Calculated properties

## beta-Si3N4, Fe_Si defect, -1 charge state with 5 unpaired e⁻
DFT (PBEsol) results
remark: its small supercell probably lowers the symmetry
distance between Fe and its 2 nearest N neighbours: 1.88 angstrom
stretching force constant between iron and each of its 2 nearest nitrogen atoms: 12.7 eV/Å²
interatomic distance r(Fe–N) to the 3rd through 4th closest N atoms: 1.89 angstrom
Fe–N stretching force constant for the 3rd to 4th nearest N atoms: 11.8 eV/Å²

## alpha-GaN, Fe_Ga defect, +1 charge state with 4 unpaired e⁻
DFT (PBEsol) results
remark: its small supercell probably lowers the symmetry; from a small supercell, whose images affect the defect strongly
distance between Fe and its 3 nearest N neighbours: 1.90 angstrom
interatomic distance r(Fe–N) to the 4th closest N atom: 1.92 angstrom

## wurtzite AlN, Fe_Al defect, +1 charge state with 4 unpaired e⁻
DFT (PBEsol) results
shortest Fe–N interatomic distance: 1.86 angstrom
distance from Fe to each of its 2nd to 4th closest N neighbours: 1.90 angstrom